| compound | space group | theory | net magnetic moment μ [μ_B/atom] |
|---|---|---|---|
| yttrium aluminum telluride Y5AlTe4 | No. 87 | DFT (r2SCAN) | 0.0 |
| LiCa2Nb3O10 | P21/c | hybrid DFT (HSE06) | 0.0 |